1. BaSiTeO6 (P312): r²SCAN lattice thermal conductivity in its best direction at 300 K by the Boltzmann equation in r2SCAN 10.58 W/(m K)
2. Rh2CdS4 (Fd-3m, cubic): r²SCAN lattice thermal conductivity in its best direction at 300 K by the Boltzmann equation in r2SCAN 17.61 W/(m K)
3. RbNdTe4 (P4/nbm): r²SCAN lattice thermal conductivity in its best direction at 300 K by the Boltzmann equation in r2SCAN 1.41 W/(m K)
4. wurtzite ZnSe (P6_3mc, hexagonal): r²SCAN lattice thermal conductivity in its best direction at 300 K by the Boltzmann equation in r2SCAN 17.58 W/(m K)
5. ordered Ga0.5Al0.5P (P-4m2, tetragonal): r²SCAN lattice thermal conductivity in its best direction at 300 K by the Boltzmann equation in r2SCAN 57.21 W/(m K)
6. Ge2TeSe2 (Cc, monoclinic): r2SCAN+rVV10 lattice thermal conductivity in its best direction at 300 K by the Boltzmann equation in r2SCAN 0.45 W/(m K)
7. MgAg2GeS4 (Pc, monoclinic), temperature: 300: r²SCAN lattice thermal conductivity in its best direction at 300 K by the Boltzmann equation in r2SCAN 0.66 W/(m K), mean lattice thermal conductivity with one isotope of each element at 300 K by the Boltzmann equation in r2SCAN 0.60 W/(m K), share of the heat-carrying phonons' scattering that is by four-phonon collisions at 300 K by the Boltzmann equation in r2SCAN 25.4 %, free path beyond which half of the heat is carried at 300 K by the Boltzmann equation in r2SCAN 18.6 nm, lattice thermal conductivity along a at 300 K by the Boltzmann equation in r2SCAN 0.59 W/(m K), lattice thermal conductivity along b at 300 K by the Boltzmann equation in r2SCAN 0.55 W/(m K)
8. ZnHg2MgSe4 (I-4, tetragonal): r2SCAN+rVV10 lattice thermal conductivity in its best direction at 300 K by the Boltzmann equation in r2SCAN 0.66 W/(m K)